Computed values

alpha-AlF3 [R-3c] by LDA (VWN) => calculated min. direct gap 7.284 eV; vs measured: band gap 11.0 eV (approximate value)
Ga2Al2AsSb3 [R3m, #160], uniaxial strain ε = -0.75% along [0001] by GGA-PBEsol => effective mass of electrons 0.09 m_0
CuPt-ordered Ga2AsSb, -1.5% biaxial strain parallel to (0001) by DFT-LDA => average volume per atom 24.4 A^3/atom
hexagonal-diamond Ge [P63/mmc], +3% uniaxial strain along [11-20] by GGA-PBE => E_strain 6.562 meV atom⁻¹, longitudinal stress in uniaxial tension (+) or compression (−) 3.137 GPa
BaSrTi2O6 [P4/mmm, #123], -1.2% biaxial strain parallel to (100) by GGA-PBE => cell length c 7.877 Å, theoretical density 5.542 g/cm3, average nearest-neighbor distance 2.131 Å, shortest Ti–neighbor distance in the first coordination shell 1.930 Å, longest Ti bond length in the first coordination shell 2.012 Å, lattice strain Δd/d0 of the (100) planes 0.868 %
RuNiCu [Fmm2], at 10 GPa by GGA-PBE => electronic density of states near the Fermi level (within about 0.2 eV) 1.342 states/eV per atom, average electron speed at the Fermi level 2.738 10⁵ m/s
InGa2Al3P6 [P31m, #157] by MACE-MPA-0 (machine-learned potential) => formation energy from the elements -0.48 eV atom⁻¹
Na6CdI8 [Fm-3m] by PBE+D3 (remark: doubtful) => orientationally averaged effective hole mass (harmonic average) 1.917 m_0